compound	space group	case	functional	remark	binding energy E$_{b}$ ((In$_{Hf}$-Li$_{i}$)$^{-2}$ from In$_{Hf}^{-1}$ + Li$_{i}^{-1}$, positive = bound) [eV]
monoclinic hafnium oxide	P2$_{1}$/c, No. 14	complex formed by lithium at an interstitial site and indium replacing hafnium (Li$_{i}$–In$_{Hf}$)	PBE0	some electrons of In_Hf–Li_i(-2) may be the host's own; some electrons of Li_i(-1) may be the host's own	0.30